First-principles data

We ran r2SCAN+D3(BJ) on NaO₇S₂Ta in Cmcm and found that its reflectance at 589 nm is 11.02 %, its refractive index at 589 nm is 1.994, its k (589 nm) is 0.000, its refractive index at 193 nm is 1.791 and its k (193 nm) is 0.992.